First-principles data

crystal, symmetry, theory, result
lanthanum indium germanide LaInGe2, "P4/mmm, no. 123", r2SCAN, "electrons per atom (filled shells, In 5p) 1.6; band centre from the Fermi level (filled shells, In 5p) -3.49 eV; electrons per atom (filled shells, Ge 4s) 1.5; band centre from the Fermi level (filled shells, Ge 4s) -7.96 eV; electrons per atom (filled shells, Ge 4p) 2.5; band centre from the Fermi level (filled shells, Ge 4p) -2.46 eV"
ordered Zr1.5Ti0.5Bi, "Immm, no. 71", r2SCAN, "electrons per atom (filled shells, Bi 6p) 3.6; band centre from the Fermi level (filled shells, Bi 6p) -3.75 eV"
LaNiPtGa2 intermetallic, "P4/nmm, no. 129", r2SCAN, "electrons per atom (filled shells, Pt 5d) 8.9; band centre from the Fermi level (filled shells, Pt 5d) -3.62 eV; electrons per atom (filled shells, Ga 4s) 1.2; band centre from the Fermi level (filled shells, Ga 4s) -6.76 eV; electrons per atom (filled shells, Ga 4p) 2.2; band centre from the Fermi level (filled shells, Ga 4p) -3.00 eV"
calcium titanium oxide Ca2TiO4, "Fddd, no. 70", r2SCAN, "electrons per atom (filled shells, Ti 3d) 2.1; band centre from the valence band top (filled shells, Ti 3d) -2.05 eV; electrons per atom (filled shells, O 2p) 5.1; band centre from the valence band top (filled shells, O 2p) -1.38 eV"
U3Cs2Po2O14, "P-1, no. 2", r2SCAN, "electrons per atom (filled shells, Cs 5p) 5.9; band centre from the valence band top (filled shells, Cs 5p) -6.24 eV; electrons per atom (filled shells, U 6d) 1.7; band centre from the valence band top (filled shells, U 6d) -3.22 eV; electrons per atom (filled shells, U 5f) 2.5; band centre from the valence band top (filled shells, U 5f) -1.79 eV"
Ca2Cu3In5, Cmc21, r2SCAN, "electrons per atom (filled shells, Cu 3d) 9.8; band centre from the Fermi level (filled shells, Cu 3d) -3.15 eV; electrons per atom (filled shells, In 5s) 1.3; band centre from the Fermi level (filled shells, In 5s) -5.48 eV; electrons per atom (filled shells, In 5p) 2.5; band centre from the Fermi level (filled shells, In 5p) -2.74 eV"
Nb2Ni9Zn intermetallic, "P4/mmm, no. 123", r2SCAN, "electrons per atom (filled shells, Nb 4d) 4.4; band centre from the Fermi level (filled shells, Nb 4d) -3.98 eV; electrons per atom (filled shells, Ni 3d) 8.8; band centre from the Fermi level (filled shells, Ni 3d) -2.55 eV; electrons per atom (filled shells, Zn 3d) 10; band centre from the Fermi level (filled shells, Zn 3d) -7.57 eV"
SrCaSi, Pnma, r2SCAN, "electrons per atom (filled shells, Si 3p) 4.4; band centre from the valence band top (filled shells, Si 3p) -0.88 eV"